Simulation summary

With r2SCAN+rVV10, we obtain for a gain peak (mostly the symmetric Si-H stretch of SiH2 bonded to C and Ge) in the infrared difference spectrum (after less before, reacting groups only, field normal to the surface, 20 cm-1 line width) of the step SiH3CH3(g) → SiH2CH3* + H* (at neighbouring atoms of two dimers in one row (bare Ge and bare Ge)) on (2×1) reconstruction of clean Si(001) (cell area 2.4 nm²) (remark: not checked against measurements; the product may have lower forms) an infrared intensity gained (per cell, as that of one line of the same height) of 29 km/mol. With r2SCAN+rVV10, we obtain for a gain peak (mostly the O-H stretch of weakly hydrogen-bonded OH bonded to Si; the 3rd highest in wavenumber of 3 such) in the infrared difference spectrum (after less before, reacting groups only, field normal to the surface, 20 cm-1 line width) of the step O-MoOCl3* + H → O-MoOCl2* + HCl (earlier: MoOCl4 binds at O-H and loses Cl as HCl) on α-cristobalite SiO2(101) with 4.9 single silanols per nm² (1.6 nm² cell) (remark: not checked against measurements; the product may have lower forms) an infrared intensity gained (per cell, as that of one line of the same height) of 94 km/mol.